Computed values

| Crystal | Symmetry | System | Method | Result |
|---|---|---|---|---|
| SrLiAs | No. 187 | - | optB88-vdW | softest optical mode frequency at q = 0 (negative if unstable) 95.68 1/cm |
| Na2ZnSnSeTe3 | No. 8 | - | DFT (PBEsol) | softest optical mode frequency at q = 0 (negative if unstable) 32.55 1/cm |
| Cs2TlVSe4 | I-42m | at 1 GPa | DFT (r2SCAN) | softest optical mode frequency at q = 0 (negative if unstable) 32.20 1/cm; mean electronic dielectric constant ε_∞ 5.454; static refractive index n(0) averaged over directions 2.335 |
| FeB-type TiSi | - | (001) in-plane biaxial strain of +1% | DFT (PBEsol) | softest optical mode frequency at q = 0 (negative if unstable) 171.4 1/cm |
| YFe2Ga2C | No. 123 | (001) in-plane biaxial strain of -1.5% | hybrid DFT (HSE06) | softest optical mode frequency at q = 0 (negative if unstable) 131.1 1/cm |
| ordered Cd0.6Zn0.4S0.2Te0.8 | No. 8 | -3.6% biaxial (010) strain at constant perpendicular cell length | DFT (PBEsol) | softest optical mode frequency at q = 0 (negative if unstable) 23.57 1/cm |
| Sc2InBN4 | No. 6 | - | DFT (PBEsol) | softest optical mode frequency at q = 0 (negative if unstable) -527.9 1/cm |
| BaAgGa3 | I-4m2 | on the lattice of BaMgGa3 | PET-MAD-S 1.6 (machine-learned potential) | softest optical mode frequency at q = 0 (negative if unstable) 55.02 1/cm |
| La2PdCu | No. 38 | - | DFT (PBEsol) | softest optical mode frequency at q = 0 (negative if unstable) 71.26 1/cm; electron-phonon mass enhancement parameter λ 0.783; electronic mean free path at room temperature 2.413 nm |
| C15 NbCr2 | - | - | DFT (LDA) | softest optical mode frequency at q = 0 (negative if unstable) 197.1 1/cm |
| NaBaLaCl6 | P3 | - | MACE-MPA-0 (machine-learned potential) | softest optical mode frequency at q = 0 (negative if unstable) 54.36 1/cm |
| ZrTiZn | No. 107 | in the unit cell of ZrTiAg | DFT (PBEsol) | softest optical mode frequency at q = 0 (negative if unstable) 141.2 1/cm |